Hf1 S2, two-dimensional (2D) nanosheet, uniaxial strain of +3% in the sheet plane, transverse to the shortest primitive vector by GGA-PBEsol → calculated VBM–CBM gap 1.13 eV
B2 ScAl [Pm-3m, No. 221] by GGA-PBE → density of electronic states g(E) within roughly 0.2 eV on either side of the Fermi level 0.425 states/eV per atom, mean Fermi velocity ⟨v_F⟩ 4.542 10⁵ m/s
InGa5As6 [Pmm2] by HSE06@PBE → calculated smallest direct gap 0.958 eV
Li1 Mg1 Sn1 [F-43m, No. 216] by PBE+D3(BJ) → ΔE_f -0.12 eV atom⁻¹
AlBN2 [P-4m2], +1% biaxial strain in the (100) plane by GGA-PBE → electron band mass 0.42 m_0
Al1 N3 Sc1 Y1 [Amm2, No. 38] by GGA-PBEsol → average volume per atom 11.8 Å3/atom
Ce1 La1 Zn4 [Imm2, No. 44] by GGA-PBEsol → average volume per atom 20.5 Å3/atom
wurtzite AlAs [P63mc] by GFN1-xTB (tight binding) → wavenumber of the lowest-lying optical phonon at the Brillouin zone centre (negative if imaginary) 38.35 cm-1
Al1 B2 Ga2 N5 [Imm2, No. 44], -1.2% (001) biaxial strain by rVV10 → average volume per atom 9.0 Å3/atom
4H-GeC, -2% (0001) biaxial strain by MACE-MPA-0 (machine-learned potential) → average volume per atom 12.0 Å3/atom
MoTe2, sheet, +2.4% biaxial strain in its plane by r²SCAN → wavenumber of the lowest-lying optical phonon at the Brillouin zone centre (negative if imaginary) 115.2 cm-1
zinc-blende MgO by rigid-ion Morse (force field) → energy difference ΔE vs. the rock salt (B1) structure 158.8 meV per atom
cubic GaAs, -1.5% (001) biaxial strain by PBE+D3(BJ) → strain energy per atom 3.762 meV per atom, average in-plane stress (σ_xx + σ_yy)/2 (tensile > 0) -1.770 GPa
As1 Ga5 Sb4 [Imm2, No. 44], -1.5% uniaxial deformation along [100] by MACE-MPA-0 (machine-learned potential) → average volume per atom 28.4 Å3/atom
Al1 As1 B1 N1 [P3m1, No. 156] by HSE → calculated VBM–CBM gap 1.24 eV
Al1 In1 Sb2 [Ima2, No. 46] by LDA → average volume per atom 30.6 Å3/atom